DFT results

Sr2TiNbO6 in I4/m, no. 87 | r²SCAN (remark: doubtful: it includes the strain energy of another functional's geometry) | ΔH_f: -3.34 eV/atom
TaMoSSe3 in P3m1, no. 156, Vac_{Se}× (site 2 of 3), 24-atom simulation cell | PBE+D3(BJ) | average outward displacement of the defect's nearest neighbors: -0.023 Å | largest displacement magnitude among host-lattice atoms: 0.043 Å
Pd2SnGe in Pmn21, (100) surface, 3.6 Å film | PBE | vacuum work function: 4.41 eV
TaNbC2(11-20) slab in P-6m2, no. 187, 7.4 Å thin film | PBE | vacuum work function: 4.07 eV
CoPt3Ni2 in P4/mmm, no. 123 | PBEsol | mean atomic volume: 12.9 A^3/atom
Cu2ZnSnS4 (copper zinc tin sulphide) in I-4, no. 82, In_{Zn}, 1 out of 4 | PET-OMAD-S (machine-learned potential) | substitution energy E_sub: 0.87 eV
HfZrGe2O8 in P422, no. 89 | PBE | mean atomic volume: 10.5 A^3/atom
B2NP(11-20) slab in R3m, no. 160, 5.8 Å thin film | LDA | ionization potential (IP): 5.52 eV
HfVTe4 in P2/m, no. 10, isolated sheet, 1-layer-thick film | PBE+D3(BJ) | near-Fermi-level density of states (DOS, window half-width ≈ 0.2 eV): 0.524 states/eV per atom | spin polarization near E_F: 56.70 % | maximum local spin moment: 1.504 μ_B
Sr2HfTiO6 in I4/m, no. 87, Pb_{Sr}, 1 out of 6 | PBE | length of lattice vector a: 5.678 Å | length of lattice vector c: 8.140 Å | average distance from the dopant site to its 12 nearest neighbors: 2.876 Å | change in cell volume per atom: 0.327 %
Ba2CuO2Cl in R-3m, Cd substituting for Cu, 1 in 4 | PBE (remark: doubtful: it includes the strain energy of another functional's geometry) | substitution energy E_sub: 1.34 eV
LaY3Al4O12 in Im-3m | mBJ | conduction-band effective mass: 1.06 m_e
PtPdSi in I-4m2, Ni substituting for Pd, 1 in 8 | PBE | near-Fermi-level density of states (DOS, window half-width ≈ 0.4 eV): 0.423 states/eV per atom
Mg3Zn2O5 in C2/m, (100) surface, 17.1 Å film | rigid-ion Morse (force field) | surface energy σ: 2.78 J/m²
TiCrCl6 in R3, sheet, 2 layers | rev-vdW-DF2 (remark: doubtful: the gap is so narrow that the bands may be crossed or inverted) | calculated energy band gap: 0.08 eV
Bi2SbSe3 in P-3m1, no. 164 | PBEsol | near-Fermi-level density of states (DOS, window half-width ≈ 0.4 eV): 0.495 states/eV per atom
Ge2Sb2Te5 (GST225) in Cm, no. 8, (010) slab, 6.0 Å thin film | PBEsol | calculated direct band gap: 0.511 eV; vs experimental value: bulk Ge2Sb2Te5 (hexagonal, P-3m1): optical gap 0.5 eV
PtCuAl4 in P4/mmm | EAM (force field) | minimum optical phonon frequency ω_min at the Γ point (imaginary modes negative): 36.95 1/cm
ZrO2 (zirconium(IV) oxide), (001)-cut slab, roughly 8 Å in thickness, outermost O sites occupied by Se | PBEsol | average distance from each atom to its closest neighbor: 2.167 Å | thickness between the outermost atoms: 8.523 Å | first-neighbor distance from a substitutional site to the film's host atoms: 2.551 Å
TaWSe3Te in P3m1, no. 156, Te_{Ta}×, 24-atom simulation cell | optB88-vdW (remark: doubtful) | near-Fermi-level density of states (DOS, window half-width ≈ 0.4 eV): 0.278 states/eV per atom
InGaAlAs3(100) slab in Imm2, no. 44, 10.3 Å thin film | PBEsol | calculated energy band gap: 0.61 eV
TiN (titanium(III) nitride), Nb_{Ti}, 3.7% Nb doping | LDA | near-Fermi-level density of states (DOS, window half-width ≈ 0.4 eV): 0.412 states/eV per atom
Hf4TiS2Se8 in P3m1, neutral Se vacancy (site 3 of 8), 45-atom cell | r2SCAN+D3(BJ)-ATM | near-Fermi-level density of states (DOS, window half-width ≈ 0.4 eV): 0.210 states/eV per atom
WRu in R-3m, (11-20) surface, 6.9 Å film | r2SCAN+SOC | vacuum work function: 4.27 eV